Calculated properties

r²SCAN predicts that a Zn atom (bonded to 4 O; 2.64 Å from the defect) at interstitial H (charge -1; as a hydroxyl; nearest metals Zn at 2.6 Å, Zn at 2.7 Å, In at 2.7 Å, In at 2.9 Å and Zn at 3.4 Å) in InGaZnO4 with an amorphous structure (remark: such values missed their lab check; a learned potential made the glass; it may ionize in a larger cell; metals trap two of the electrons, and in HSE06 such forms are almost never as stable as charge +1) has a C_Q (e²qQ/h) of ⁶⁷Zn of -19.4 MHz and a quadrupolar asymmetry of 0.84.